DFT results

Q: What does DFT-r2SCAN give for CaPt2GeSi (space group P4/nmm, tetragonal) (remark: metallic, and in good metals electrons carry most of the heat)?
A: The bulk over shear modulus is 4.30, the longitudinal sound speed is 4.17 km/s, the transverse sound speed is 1.76 km/s, the mean sound speed is 1.99 km/s, the Debye temperature is 225 K and the minimum lattice thermal conductivity is 0.62 W/(m K).